Calculated properties

r2SCAN predicts that tetragonal WRh2Cu intermetallic in I4/mmm, tetragonal has an electronic density of states near the Fermi level (within about 0.2 eV) of 0.420 states/eV per atom and an avg. Fermi velocity vF of 5.859 10⁵ m/s.
HSE06 predicts that a (11-20) surface slab of Sc2AsSe (about 10 Å thick ({110} on the underlying cubic axes), with Bi for the outermost Sc) has an electronic density of states near the Fermi level (within about 0.2 eV) of 0.211 states/eV per atom.
HSE12 gives the (110) surface of Rh2NiSn in Fm-3m (8.6 Å film) an electronic density of states near the Fermi level (within about 0.2 eV) of 0.253 states/eV per atom, a spin polarisation near the Fermi level of 10.70 % and a maximum site-projected spin moment of 1.468 Bohr magnetons.
TASK predicts that a (10-10) surface slab of Mg3Y3Ir2Au intermetallic (about 13 Å thick (on the ordered crystal's own axes), with Sc for the outermost Y) has an electronic density of states near the Fermi level (within about 0.2 eV) of 0.551 states/eV per atom.
HSE06+D3(BJ) gives a 2D form of tetragonal vanadium telluride VTe4 in P4/nbm, tetragonal (1 layer) an electronic density of states near the Fermi level (within about 0.2 eV) of 0.115 states/eV per atom and a maximum site-projected spin moment of 2.020 Bohr magnetons.
PBEsol gives Ti2TaSn in P4/mmm an electronic density of states near the Fermi level (within about 0.2 eV) of 0.713 states/eV per atom and an avg. Fermi velocity vF of 3.523 10⁵ m/s.
HSE06 gives the (100) surface of Sc5SiS5 in C2/m (16.5 Å film) an electronic density of states near the Fermi level (within about 0.2 eV) of 0.287 states/eV per atom.
PBEsol gives the (100) face of C49 HfGe2 (3.8 Å film) (remark: doubtful) an electronic density of states near the Fermi level (within about 0.2 eV) of 0.751 states/eV per atom.